Calculated properties

DFT (PBEsol) gives Rb2InAlS4 in P2/m (remark: without LO-TO splitting) a highest Γ-point phonon frequency of 343 1/cm.